Calculated properties

At the BLYP level, Co8Al (No. 139) shows a net magnetic moment of 1.29 μB/atom.
At the HSE06 level, a neutral interstitial O atom in ScInAl6N8 (No. 156) (48-atom supercell, referenced to the pure elements) (remark: doubtful: it includes the strain energy of another functional's geometry) shows a formation energy of 0.35 eV.
According to r2SCAN, Bi on the As site (site 1 of 3) in Ca2MnNi3As4 (No. 21) (1 out of 12) (remark: doubtful: it includes the strain energy of another functional's geometry) has a substitution energy of 1.72 eV.
At the PBEsol level, neutral interstitial Ge in Y8Ge3TeSe4 (No. 166) (32 atoms/cell) shows a density of states within about 0.4 eV of the Fermi level of 0.316 states/eV per atom.